First-principles data

- ordered Ge0.625Si0.375 [Cm, #8], (010) in-plane biaxial strain of -2%: B3LYP+SOC computed band gap 1.27 eV
- HgInI [F-43m]: vdW-DF2 electron effective mass 0.46 m_e
- Hg3S2Te [Imm2]: DFT (PBEsol) (remark: without LO-TO splitting) highest zone-center phonon 267 cm-1
- Ru3W [Pmmn, #59]: TM (remark: doubtful: it includes the strain energy of another functional's geometry) energy relative to the P63/mmc structure 15.70 meV/atom
- In4NP2As [R3m], at 2 GPa: DFT (r2SCAN) change in volume -2.597 %
- Al2CuPS2 [I-4m2, #119]: DFT (r2SCAN) computed smallest direct gap 1.481 eV
- ordered ZnS0.25Se0.75 [I-42m, #121], uniaxial strain ∥ [001]: +2%, transverse dimensions constant: MGGAC computed band gap 2.70 eV
- CaPtLi2 [P4/mmm]: r²SCAN+SOC volume 19.4 Å³/atom
- Ta2WNb3 [Amm2]: DFT (PBEsol) (remark: without LO-TO splitting) highest zone-center phonon 225 cm-1
- IrLiTe2 [P-3m1, #164]: B1WC computed band gap 0.67 eV
- La3YO8 [Cm]: DFT (r2SCAN) hole mass (harmonic mean over directions) 1.402 m_e, highest zone-centre vibration of the computed cell 852.6 cm⁻¹, energy of mixing from LaO2 and YO2 in the Amm2 structure -1.165 meV/atom
- Si2CN4 [Aea2, #41], (001) in-plane biaxial strain of -1%: DFT (r2SCAN) lowest optical phonon at the zone centre (negative if imaginary) 80.03 cm⁻¹, mean electronic relative permittivity 3.344, long-wavelength refractive index (mean over directions) 1.829